Calculated properties

the gas-phase dissociation FeOF⁻ → FeF + O⁻ / ωB97M-V//ωB97X-D3(BJ) (remark: not checked against measurements; unsure, as CCSD(T) disagrees; a ground state's spin is unsure) / energy change on dissociation at 0 K 5.31 eV
PF3⁻ loss from Ru(CO)2(PF3)⁻ to form Ru(CO)2 in the gas phase / ωB97M-V//ωB97X-D3(BJ) (remark: not checked against measurements) / energy change on dissociation at 0 K 3.80 eV
gas-phase dissociation Sn(OMe)⁺ → Sn⁺ + OCH3 / ωB97M-V//ωB97X-D3(BJ) (remark: not checked against measurements) / energy change on dissociation at 0 K 3.71 eV
gas-phase dissociation Co(NMe2)2⁻ → Co(NMe2)⁻ + NMe2 / ωB97M-V//ωB97X-D3(BJ) (remark: not checked against measurements) / energy change on dissociation at 0 K 3.11 eV
GaBr⁺ + Br dissociation pathway of isolated GaBr2⁺ / ωB97M-V//ωB97X-D3(BJ) (remark: not checked against measurements) / energy change on dissociation at 0 K 3.20 eV
formation of the Cl⁺ fragment ion from gaseous RuHCl2⁺ by neutral loss of RuHCl / ωB97M-V//ωB97X-D3(BJ) (remark: not checked against measurements; a ground state's spin is unsure) / energy change on dissociation at 0 K 7.03 eV
the gas-phase dissociation TiF2Cl2⁻ → TiF2Cl + Cl⁻ / ωB97M-V//ωB97X-D3(BJ) (remark: not checked against measurements) / energy change on dissociation at 0 K 2.85 eV
the gas-phase dissociation Pd(O2CH)⁺ → Pd⁺ + O2CH / ωB97M-V//ωB97X-D3(BJ) (remark: not checked against measurements) / energy change on dissociation at 0 K 2.04 eV
gas-phase dissociation Ni(CO)3(PMe3)⁻ → Ni(CO)3⁻ + PMe3 / ωB97M-V//ωB97X-D3(BJ) (remark: not checked against measurements; the double hybrid and the other functionals disagree; the ion is at best metastable; a dipole-bound anion wouldn't show in this basis) / energy change on dissociation at 0 K -0.14 eV
formation of the Cl⁺ fragment ion from gaseous HfF3Cl⁺ by neutral loss of HfF3 / ωB97M-V//ωB97X-D3(BJ) (remark: not checked against measurements) / energy change on dissociation at 0 K 6.26 eV
formation of the F⁺ fragment ion from gaseous ReF3⁺ by neutral loss of ReF2 / ωB97M-V//ωB97X-D3(BJ) (remark: not checked against measurements; unsure, as CCSD(T) disagrees) / energy change on dissociation at 0 K 13.23 eV
reaction In(CF3)3⁺(g) → In(CF3)2(g) + CF3⁺(g) / ωB97M-V//ωB97X-D3(BJ) (remark: not checked against measurements) / energy change on dissociation at 0 K 1.67 eV
gas-phase dissociation MoCl3(NMe2)⁺ → MoCl3 + NMe2⁺ / ωB97M-V//ωB97X-D3(BJ) (remark: not checked against measurements; a ground state's spin is unsure; the ion is taken intact, though it has a lower isomer) / energy change on dissociation at 0 K 3.95 eV
gas-phase dissociation SiH2Et2⁺ → SiHEt2⁺ + H / ωB97M-V//ωB97X-D3(BJ) (remark: not checked against measurements) / energy change on dissociation at 0 K 1.08 eV
formation of the O⁺ fragment ion from gaseous IrO2⁺ by neutral loss of IrO / ωB97M-V//ωB97X-D3(BJ) (remark: not checked against measurements; includes a large, rough spin-orbit shift; a ground state's spin is unsure) / energy change on dissociation at 0 K 8.38 eV
SiH2⁺ + H dissociation pathway of isolated SiH3⁺ / ωB97M-V//ωB97X-D3(BJ) (remark: not checked against measurements) / energy change on dissociation at 0 K 3.89 eV
gas-phase dissociation CH2=CF⁺ → C2HF⁺ + H, parent molecule: 1-fluorovinyl radical / ωB97M-V//ωB97X-D3(BJ) (remark: not checked against measurements) / energy change on dissociation at 0 K 4.51 eV
gas-phase dissociation GeMe(NMe2)⁻ → GeMe + NMe2⁻ / ωB97M-V//ωB97X-D3(BJ) (remark: not checked against measurements) / energy change on dissociation at 0 K 2.81 eV
the gas-phase dissociation HfCp(OMe)⁻ → HfCp⁻ + OCH3 / ωB97M-V//ωB97X-D3(BJ) (remark: not checked against measurements) / energy change on dissociation at 0 K 5.23 eV
gas-phase dissociation SbH2(OMe)⁺ → SbH(OMe)⁺ + H / ωB97M-V//ωB97X-D3(BJ) (remark: not checked against measurements) / energy change on dissociation at 0 K 1.43 eV
the gas-phase dissociation Ni(OH)2⁻ → Ni(OH) + OH⁻ / ωB97M-V//ωB97X-D3(BJ) (remark: not checked against measurements) / energy change on dissociation at 0 K 3.94 eV
gas-phase dissociation SiCl2(PMe3)⁺ → SiCl2 + PMe3⁺ / ωB97M-V//ωB97X-D3(BJ) (remark: not checked against measurements) / energy change on dissociation at 0 K 1.66 eV
gas-phase dissociation Al(vinyl)Cl2⁺ → AlCl2 + C2H3⁺ / ωB97M-V//ωB97X-D3(BJ) (remark: not checked against measurements) / energy change on dissociation at 0 K 2.67 eV
gas-phase dissociation In(OEt)3⁺ → In(OEt)2 + OEt⁺ (rearranged) / ωB97M-V//ωB97X-D3(BJ) (remark: not checked against measurements) / energy change on dissociation at 0 K 0.57 eV